First-principles data

compound, case, functional, remark, nuclear quadrupole coupling constant of ¹⁷O [MHz], net unpaired spin inside the atomic Voronoi polyhedron [electrons]
hafnon (HfSiO4), "F_O–B_Si center, charge -1, spin 1/2, about Cs symmetry, nucleus: O with 1 B at 1.44 Å and 2 Hf at 2.13 to 2.24 Å, 1.44 Å from the atom with the most spin", r2SCAN on HSE06 geometries, this charge is never the stable one, -4.09, 0.041